DFT results

| compound | symmetry | case | theory | result |
|---|---|---|---|---|
| SeTe₂ | P1 | biaxially strained by +1% in the (001) plane, cell otherwise fixed | r2SCAN+D3(BJ) | lowest zone-centre optic mode frequency (negative when imaginary) 46.29 cm^-1 |
| magnesium orthotitanate | Pbam | - | vdW-DF-cx | theoretical electronic band gap 2.56 eV |